First-principles data

* PbBr2, sheet: DFT (PBE) ionization potential 7.02 eV
* AlN (space group F-43m), (110) surface, 9.3 Å film: r2SCAN meta-GGA mean distance to the closest neighbouring atom 1.841 Å, vertical distance between the film's topmost and bottommost nuclei 7.683 Å, shortest interatomic distance 1.779 Å
* cubic ScN (110) surface, 6.3-Å-thick slab: DFT (PBEsol) E_vac − E_CBM 2.62 eV
* CaSi, (100) slab, thickness ≈ 11 Å, Ba substituted for the outermost Ca: r2SCAN meta-GGA electronic density of states near the Fermi level (within about 0.2 eV) 0.666 states/eV per atom
* rock-salt BaS (001) surface, 19.3-Å-thick slab: PBE+D3(BJ) E_vac − E_CBM 2.19 eV; vs measured: BaS (cubic, Fm-3m): electron affinity 0.84 eV (800 K)
* Cu₄OSe (110) surface (space group P4̄3m), 6.6-Å-thick slab: DFT (PBE) (remark: doubtful: it includes the strain energy of another functional's geometry) surface energy per unit area 0.36 J m-2
* LiPdAl₂ (space group Fm3̄m), Ni_Pd, with 25% nickel: optB88-vdW (remark: doubtful) electronic density of states near the Fermi level (within about 0.4 eV) 0.220 states/eV per atom
* Na₄Br₃Cl (space group P4/mmm), neutral Xeᵢ, +1% biaxial strain in the (001) plane, 32-atom supercell: HSE06@PBE computed width of the largest electronic gap close to EF 4.910 eV, computed electronic gap between occupied and empty levels 4.910 eV
* Sc₂Au₂SnGe (space group P4̄m2): PET-OMat-S (machine-learned potential) average volume per atom 21.9 Å^3/atom
* CaPbB4C4 (space group I422): DFT (PBE) electron band mass 0.29 m_e
* CoCu₂ (0001) surface (space group P3̄m1), 19.0-Å-thick slab: revPBE computed energy gap 0.00 eV
* LaIrNiAs₂ (100) surface (space group P4/nmm), 8.7-Å-thick slab: DFT (PBEsol) (remark: doubtful: it includes the strain energy of another functional's geometry) surface energy per unit area 1.16 J m-2